* La2S3 (space group Pnma), wavelength: 670, thickness: 2000, diameter: 20, bias: 3, gap: HSE06, bands: semilocal, electron mobility: 30: a photodiode's simulation (drift-diffusion from r2SCAN and HSE06, with an input set by hand) (remark: with an input set by hand) photodiode cut-off frequency 0.98 GHz, QE at 670 nm 3 %, bandwidth-efficiency product (BEP) 0.03 GHz, saturation current density J_sat 285.2 A/cm²
* manganese dioxide (space group Pnma), temperature: 300: Boltzmann equation in PET-OMat, on a structure that the potential relaxed and DFT didn't direction-averaged lattice thermal conductivity at 300 K from the phonon BTE with a machine-learning interatomic potential 37.32 W/m·K, phonon thermal conductivity in the direction of highest conductivity at 300 K from Boltzmann transport calculations with an ML potential 72.24 W/m·K, lattice thermal conductivity along the least conductive direction at 300 K (BTE, machine-learned potential) 19.03 W/m·K, κL anisotropy (max/min) at 300 K from the phonon BTE with an ML potential 3.80, mean phonon thermal conductivity κph at 300 K for isotopically pure material (Boltzmann transport, machine-learned force field) 37.38 W/m·K, average fractional linewidth Γ/ω at T = 300 K from the phonon BTE with an ML potential 0.61 %; vs measured: MnO2 (α, I4/m): thermal conductivity 0.65 W/(m K) (300 K, n-type, hydrothermally synthesized sample)
* Dy3GaTe2 (space group C2/m), temperature: 300: Boltzmann equation in r2SCAN mean fractional phonon linewidth ⟨Γ/ω⟩ at T = 300 K from r²SCAN 0.7 %, proportion of κL due to wave-like phonon tunnelling at 300 K (Boltzmann equation, r2SCAN) 3.00 %
* Mn4Fe2Ga3 (space group I4/mmm), (109) surface: DFT-r2SCAN work function φ 4.5 eV